tetragonal Cs₂SnCl₃Br (I4mm, tetragonal)
functional: HSE06
computed Eg (direct): 2.116 eV
reciprocal of the direction-averaged inverse hole effective mass: 0.229 mₑ

monoclinic AgBS₂ (C2/c, monoclinic), -3% (001) biaxial strain
functional: rVV10
computed Eg (direct): 1.738 eV

Rb2AuI (R3m)
functional: sX-LDA
computed Eg (direct): 2.905 eV

tetragonal CaMgSbH (P4/nmm, tetragonal), lattice fixed to that of CaMgBiH
functional: HSE06
computed Eg (direct): 1.632 eV

tetragonal LuZnNO (P4/mmm, tetragonal)
functional: r²SCAN+rVV10
computed Eg (direct): 0.417 eV

ZrSn3S8 (R-3m)
functional: r²SCAN+rVV10
computed Eg (direct): 0.800 eV

orthorhombic B₃NP₂ (Imm2, orthorhombic), +3.6% strain applied along the [001] axis
functional: GW (G0W0@HSE06)
computed Eg (direct): 2.344 eV

cubic perovskite BaSiO₃
functional: MS-PBEl
computed Eg (direct): 1.797 eV

CaBi2HfO6 (R3), -1.2% biaxial strain in the (0001) plane
functional: HSE06
computed Eg (direct): 4.435 eV
strain energy Es: 2.672 meV atom⁻¹
mean in-plane normal stress in the tension-positive convention: -2.414 GPa

monoclinic Sr₂CAs₂ClBr (Cm, monoclinic), -1% strain applied along the [010] axis
functional: HSE06
computed Eg (direct): 1.971 eV
strain energy Es: 0.161 meV atom⁻¹
uniaxial tensile stress (negative in compression): -0.171 GPa

monoclinic As₂O₂S (C2/c, monoclinic)
functional: HSE06
computed Eg (direct): 2.653 eV

monoclinic yttrium indium copper oxide Y₂InCu₃O₆ (C2/m, monoclinic), pressurized to 12 GPa
functional: HSE06
computed Eg (direct): 3.518 eV

monoclinic lead titanium oxide PbTi₄O₉ (C2, monoclinic)
functional: HSE06
computed Eg (direct): 4.319 eV

AlB3AsSb3 (Pmm2)
functional: HISS+SOC
computed Eg (direct): 1.265 eV

monoclinic CsBeBrCl₂ (Cc, monoclinic), -2.4% strain applied along the [100] axis
functional: r²SCANh
computed Eg (direct): 6.534 eV

trigonal InGa₇Se₆S₂ (P3m1, trigonal), pressurized to 1 GPa
functional: mTASK
computed Eg (direct): 2.278 eV